Formula & Symmetry & Functional & Remark & Result \\
\hline
TiSe$_{7}$ & P2$_{1}$/m, #11 & r²SCAN+D4 & only rough, in a semimetal & ratio of the second-greatest to the greatest of the three principal plasma energies 0.87 \\
Ti$_{8}$Mg$_{2}$N$_{11}$ & P$\bar{1}$, #2 & r²SCAN & - & ratio of the second-greatest to the greatest of the three principal plasma energies 0.91; share of sunlight that a flat surface absorbs 60 %; transmittance of daylight through a film 10 nm thick 48 %; plasmonic quality −ε1/ε2 at 633 nm 0.00; reflectance at 633 nm 29 %; contrast of the reflectance between polarisations at 633 nm 3 points \\
NbTeS$_{4}$ & Cmc2$_{1}$, #36 & r²SCAN & - & ratio of the second-greatest to the greatest of the three principal plasma energies 0.89; share of sunlight that a flat surface absorbs 63 %; transmittance of daylight through a film 10 nm thick 47 %; plasmonic quality −ε1/ε2 at 633 nm 0.00; reflectance at 633 nm 38 %; contrast of the reflectance between polarisations at 633 nm 22 points \\
KInBi & P4/nmm & r²SCAN+rVV10 & - & ratio of the second-greatest to the greatest of the three principal plasma energies 1; share of sunlight that a flat surface absorbs 56 %; transmittance of daylight through a film 10 nm thick 42 %; plasmonic quality −ε1/ε2 at 1550 nm 2.58; reflectance at 1550 nm 67 %; contrast of the reflectance between polarisations at 1550 nm 66 points \\
Ta$_{3}$H$_{2}$ & Cccm, #66 & r²SCAN+rVV10 & - & ratio of the second-greatest to the greatest of the three principal plasma energies 0.94; share of sunlight that a flat surface absorbs 43 %; transmittance of daylight through a film 10 nm thick 22 %; plasmonic quality −ε1/ε2 at 633 nm 0.00; reflectance at 633 nm 54 %; contrast of the reflectance between polarisations at 633 nm 3 points \\
WMgC$_{2}$ & R$\bar{3}$m, #166 & r²SCAN & - & ratio of the second-greatest to the greatest of the three principal plasma energies 1; share of sunlight that a flat surface absorbs 50 %; transmittance of daylight through a film 10 nm thick 31 %; plasmonic quality −ε1/ε2 at 633 nm 0.15; reflectance at 633 nm 52 %; contrast of the reflectance between polarisations at 633 nm 33 points \\
tantalum triselenide (TaSe$_{3}$) & P2$_{1}$/m, #11 & r²SCAN & - & ratio of the second-greatest to the greatest of the three principal plasma energies 0.68; share of sunlight that a flat surface absorbs 58 %; transmittance of daylight through a film 10 nm thick 49 %; plasmonic quality −ε1/ε2 at 633 nm 0.00; reflectance at 633 nm 41 %; contrast of the reflectance between polarisations at 633 nm 40 points \\
Ti$_{3}$AlN$_{2}$ MAX phase & - & r²SCAN & - & ratio of the second-greatest to the greatest of the three principal plasma energies 1; share of sunlight that a flat surface absorbs 41 %; transmittance of daylight through a film 10 nm thick 21 %; plasmonic quality −ε1/ε2 at 633 nm 0.09; reflectance at 633 nm 59 %; contrast of the reflectance between polarisations at 633 nm 9 points \\
Cu$_{4}$SiPS$_{4}$ & I$\bar{4}$, #82 & r²SCAN & - & ratio of the second-greatest to the greatest of the three principal plasma energies 1; share of sunlight that a flat surface absorbs 64 %; transmittance of daylight through a film 200 nm thick 3 %; plasmonic quality −ε1/ε2 at 555 nm 0.00; reflectance at 555 nm 20 %; contrast of the reflectance between polarisations at 555 nm 5 points \\
gallium antimonide (GaSb) & Pbcm, #57 & r²SCAN+rVV10 & - & ratio of the second-greatest to the greatest of the three principal plasma energies 0.57; share of sunlight that a flat surface absorbs 39 %; transmittance of daylight through a film 10 nm thick 12 %; plasmonic quality −ε1/ε2 at 633 nm 0.00; reflectance at 633 nm 61 %; contrast of the reflectance between polarisations at 633 nm 16 points \\
TiAl$_{9}$Cu$_{5}$S$_{20}$ & C2/m, #12 & r²SCAN & - & ratio of the second-greatest to the greatest of the three principal plasma energies 0.97; share of sunlight that a flat surface absorbs 72 %; transmittance of daylight through a film 200 nm thick 10 %; plasmonic quality −ε1/ε2 at 555 nm 0.00; reflectance at 555 nm 12 %; contrast of the reflectance between polarisations at 555 nm 2 points \\
Sr7LaBi6Br2 & P4/mmm & r²SCAN+rVV10 & - & ratio of the second-greatest to the greatest of the three principal plasma energies 1; share of sunlight that a flat surface absorbs 67 %; transmittance of daylight through a film 200 nm thick 3 %; plasmonic quality −ε1/ε2 at 555 nm 0.00; reflectance at 555 nm 20 %; contrast of the reflectance between polarisations at 555 nm 1 points \\
PbIn & I4$_{1}$md, #109 & r²SCAN & - & ratio of the second-greatest to the greatest of the three principal plasma energies 1; share of sunlight that a flat surface absorbs 19 %; transmittance of daylight through a film 10 nm thick 10 %; plasmonic quality −ε1/ε2 at 633 nm 1.01; reflectance at 633 nm 81 %; contrast of the reflectance between polarisations at 633 nm 1 points \\
Pd$_{5}$Ni$_{3}$ & P4/mmm, #123 & r²SCAN & - & ratio of the second-greatest to the greatest of the three principal plasma energies 1; share of sunlight that a flat surface absorbs 27 %; transmittance of daylight through a film 200 nm thick 0.00 %; plasmonic quality −ε1/ε2 at 555 nm 0.79; reflectance at 555 nm 69 %; contrast of the reflectance between polarisations at 555 nm 3 points \\
Y$_{3}$BaTe$_{4}$ & R$\bar{3}$m, #166 & r²SCAN & - & ratio of the second-greatest to the greatest of the three principal plasma energies 1; share of sunlight that a flat surface absorbs 50 %; transmittance of daylight through a film 200 nm thick 8 %; plasmonic quality −ε1/ε2 at 555 nm 0.00; reflectance at 555 nm 8 %; contrast of the reflectance between polarisations at 555 nm 1 points \\
rock-salt zirconium monoarsenide & - & r²SCAN+rVV10 & - & ratio of the second-greatest to the greatest of the three principal plasma energies 1; share of sunlight that a flat surface absorbs 44 %; transmittance of daylight through a film 10 nm thick 39 %; plasmonic quality −ε1/ε2 at 633 nm 0.00; reflectance at 633 nm 35 %; contrast of the reflectance between polarisations at 633 nm 0 points \\